Simulation summary

PBE0-D3(BJ)//ωB97X-D3(BJ) predicts that the gas-phase dissociative electron attachment e⁻ + Ta(NtBu)(NEtMe) → Ta(NEtMe) + NtBu⁻ (remark: not checked against measurements) has a thermodynamic threshold energy at 0 K of 5.63 eV. B2GP-PLYP-D3(BJ)//ωB97X-D3(BJ) gives the gas-phase ion-pair formation e⁻ + TaHCl4 → TaCl4⁺ + H⁻ + e⁻ (remark: not checked against measurements) a thermodynamic threshold energy at 0 K of 8.96 eV. CCSD(T)//ωB97X-D3(BJ) predicts that the gas-phase ion-pair formation e⁻ + GaEt2 → GaEt⁺ + C2H5⁻ + e⁻ (remark: not checked against measurements) has a thermodynamic threshold energy at 0 K of 8.93 eV. PBE0-D3(BJ)//ωB97X-D3(BJ) gives the gas-phase dissociative electron attachment e⁻ + RhCp(CO)(CNMe) → RhCp(CO) + CNMe⁻ (as loosely held pieces) (CNMe: methyl isocyanide) (remark: not checked against measurements; a ground state's spin is unsure) a thermodynamic threshold energy at 0 K of 2.79 eV. CCSD(T)//ωB97X-D3(BJ) gives electron-attachment-induced dissociation of gaseous AlH3·THF into AlH2·THF and a free H⁻ ion (thf: tetrahydrofuran) (remark: not checked against measurements) a thermodynamic threshold energy at 0 K of 3.00 eV. PBE0-D3(BJ)//ωB97X-D3(BJ) gives the CF2⁺ + CF + 2e⁻ channel in electron ionization of gas-phase C2F3 (parent molecule: trifluorovinyl radical) (remark: not checked against measurements) a thermodynamic threshold energy at 0 K of 14.30 eV. r2SCAN-D4//ωB97X-D3(BJ) gives electron-impact dissociative attachment of RhO(OH) gas forming Rh(OH) and O⁻ (remark: not checked against measurements) a thermodynamic threshold energy at 0 K of 3.15 eV. ωB97M-V//ωB97X-D3(BJ) predicts that the gas-phase dissociative electron attachment e⁻ + Fe(CO)4(PH3) → Fe(CO)3(PH3)⁻ + CO (remark: not checked against measurements) has a thermodynamic threshold energy at 0 K of -0.08 eV. ωB97M-V//ωB97X-D3(BJ) gives the gas-phase dissociative ionization e⁻ + SiH2(NMe2)2 → SiH(NMe2)2 + H⁺ + 2 e⁻ (remark: not checked against measurements) a thermodynamic threshold energy at 0 K of 17.41 eV. r2SCAN-D4//ωB97X-D3(BJ) gives the gas-phase ion-pair formation e⁻ + Mo(OMe)4 → Mo(OMe)3⁺ + OCH3⁻ + e⁻ (remark: not checked against measurements; a ground state's spin is unsure) a thermodynamic threshold energy at 0 K of 8.20 eV. ωB97M-V//ωB97X-D3(BJ) predicts that the gas-phase dissociative electron attachment e⁻ + Si(O)H(OH) → SiO(OH)⁻ + H (remark: not checked against measurements) has a thermodynamic threshold energy at 0 K of 1.13 eV. PBE0-D3(BJ)//ωB97X-D3(BJ) gives the gas-phase dissociative ionization e⁻ + SnH2(OMe) → SnH2 + OCH3⁺ (rearranged) + 2 e⁻ (remark: not checked against measurements) a thermodynamic threshold energy at 0 K of 9.46 eV. r2SCAN-D4//ωB97X-D3(BJ) predicts that the gas-phase dissociative ionization e⁻ + MeCH=NH → HCNH + CH3⁺ + 2 e⁻ (parent molecule: ethanimine) has a thermodynamic threshold energy at 0 K of 13.67 eV. B2GP-PLYP-D3(BJ)//ωB97X-D3(BJ) predicts that the gas-phase dissociative electron attachment e⁻ + CF2BrCF2Br → CF2BrCF2 + Br⁻ (parent molecule: 1,2-dibromotetrafluoroethane) (remark: not checked against measurements) has a thermodynamic threshold energy at 0 K of -0.48 eV. PBE0-D3(BJ)//ωB97X-D3(BJ) gives the gas-phase dissociative ionization e⁻ + IrCp(C4H6) → Ir(C4H6)⁺ + Cp + 2 e⁻ (ligand: butadiene) (remark: not checked against measurements) a thermodynamic threshold energy at 0 K of 11.71 eV. PBE0-D3(BJ)//ωB97X-D3(BJ) predicts that the gas-phase dissociative ionization e⁻ + Nb(NMe2)2 → Nb(NMe2) + NMe2⁺ + 2 e⁻ (remark: not checked against measurements; a ground state's spin is unsure; the ion is taken intact, though it has a lower isomer) has a thermodynamic threshold energy at 0 K of 12.12 eV.